{"formula": "Rh2La2Li", "sg": "P4/mbm, no. 127", "xc": "r2SCAN+rVV10", "mean atomic volume [Å³/atom]": 22.6}
{"formula": "AgLiF3", "sg": "Im-3, no. 204", "xc": "DFT-r2SCAN", "mean atomic volume [Å³/atom]": 10.9}
{"formula": "Li3RuZn2", "sg": "P4/mmm", "xc": "DFT-r2SCAN", "mean atomic volume [Å³/atom]": 16.0}
{"formula": "Ba2LuNbO6", "sg": "Fm-3m", "xc": "DFT-HSE06", "mean atomic volume [Å³/atom]": 14.7}